Formula; Symmetry; System; Theory; WF [eV]
Rh₂MoO₆; P4₂/mnm; (110) surface plane, outermost layer 3 O, subsurface Rh₄Mo₂O₆; DFT-r2SCAN; 5.85
Zr₂CoP; P2₁/m; (100) surface plane, outermost layer P, subsurface Zr; DFT-r2SCAN; 3.93
V₃S₄; P6₃/m; (101̄0) surface plane, outermost layer a half layer of S, subsurface S and VS; DFT-r2SCAN; 5.11
Mn₃FeSi₄; R3; (112̄0) surface plane, outermost layer a half layer of Si, subsurface MnSi; DFT-r2SCAN; 4.42